First-principles data

compound & space group & case & theory & remark & result \\
\hline
La₂AlIn₃Te₆ & No. 8 & - & DFT-HSE06 & doubtful: it includes the strain energy of another functional's geometry & E_mix (ref. LaInTe₂ and AlInTe₂, both R3m) 58.66 meV/atom \\
ordered Ge₁.₅Si₁.₅C & No. 160 & - & MACE-MPA-0 (machine-learned potential) & - & min. optical phonon freq. at Γ (imag. as negative) 63.47 1/cm \\
B₃As₂Sb & No. 44 & ε_biax = -1.2% in the (010) plane & PET-OMat-S (machine-learned potential) & - & volume 15.1 Å^3/atom \\
Co₄CuAgAl₂ & No. 65 & - & HISS & - & density of electronic states g(E) within roughly 0.4 eV on either side of the Fermi level 0.216 states/eV per atom; near-EF spin polarization 18.48 %; highest phonon frequency at q = 0 for the cell used in the calculation 302.9 1/cm; max. atomic spin moment ms 1.907 μ_B \\
Zr₂CSb & No. 194 & - & DFT-HSE06 & - & density of electronic states g(E) within roughly 0.2 eV on either side of the Fermi level 0.427 states/eV per atom \\
Ag2InGaO4 & P-3m1 & - & DFT-r2SCAN & doubtful & directional harmonic mean hole mass ⟨1/mh*⟩⁻¹ 1.261 m₀ \\
CoPt & Pmma & - & DFT-HSE06 & not the ground state & K0 177 GPa \\
Mg₅ZnTe₆ & No. 162 & uniaxial strain ε = -2% along [0001] & r2SCAN+rVV10 & - & strain-induced change in total energy 2.913 meV/atom; axial stress under uniaxial loading (tensile positive) -1.816 GPa \\
Pd2Cu2InSn & I4mm & - & DFT-PBEsol & - & computed band gap Eg 0.00 eV \\
Al₇P₂As₄Sb & No. 160 & - & DFT-PBEsol & doubtful: the gap is so narrow that the bands may be inverted & directional harmonic mean hole mass ⟨1/mh*⟩⁻¹ 0.288 m₀ \\
ScRhCuZn & No. 216 & - & DFT (LDA) & - & formation energy from the elements -0.49 eV atom⁻¹ \\
BaPdO₃ & No. 221 & - & DFT-HSE06 & doubtful: it includes the strain energy of another functional's geometry & energy per atom referenced to the P63mc structure 230.9 meV/atom \\
InGaAsSb & Pmm2 & -3% uniaxial strain along [100] & DFT-HSE06 & - & computed band gap Eg 0.00 eV \\
ordered Al₂Se₁.₅S₁.₅ & No. 8 & uniaxial strain ε = +1% along [001] & HSE06+D3(BJ) & - & computed band gap Eg 2.22 eV \\
wurtzite BN & - & uniaxial strain ε = +1.2% along [11̄00] & DFT-r2SCAN & - & strain-induced change in total energy 2.319 meV/atom; axial stress under uniaxial loading (tensile positive) 11.05 GPa \\
HfZrSi & No. 129 & - & r2SCAN+rVV10 & - & formation energy from the elements -0.65 eV atom⁻¹ \\
MgScZr & No. 129 & - & r2SCAN-L & - & volume 23.1 Å^3/atom \\
ordered Si₀.₅Ge₀.₁₂₅Sn₀.₃₇₅ & No. 25 & ε_biax = +1.6% in the (010) plane & DFT-HSE06 & without LO-TO splitting & ω_max(Γ) 436 1/cm \\
LiCa₂AsO & No. 123 & - & DFT-PBEsol & - & directional harmonic mean hole mass ⟨1/mh*⟩⁻¹ 0.133 m₀; shear modulus (VRH average) 54.44 GPa; Young's modulus E in the Hill approximation 128.8 GPa; single-crystal elastic constant C11 152.0 GPa; single-crystal elastic constant C12 33.74 GPa \\
Mn₂InGa₂ & No. 65 & - & DFT-r2SCAN & not the ground state; doubtful; without LO-TO splitting & ω_max(Γ) 234 1/cm \\
FeOsRhGe & No. 216 & - & SevenNet-0 (machine-learned potential) & - & single-crystal elastic constant C11 223.8 GPa; single-crystal elastic constant C12 222.1 GPa; single-crystal elastic constant C44 -2025 GPa \\
Cs2CaCd2Se4 & C2/m & -2% biaxial strain in the (010) plane & DFT (LDA) & - & computed band gap Eg 1.24 eV \\
CsB2NbO6 & R-3m & - & DFT-r2SCAN & - & volumetric mass density 3.988 g/cc; average nearest-neighbor distance 1.617 Å; lattice parameter a 5.158 Å; c-axis lattice parameter 18.62 Å; average distance from the Cs site to its 6 nearest neighbors 3.241 Å \\
MgBePH & No. 156 & - & HLE17 & - & CBM effective mass 0.35 m₀ \\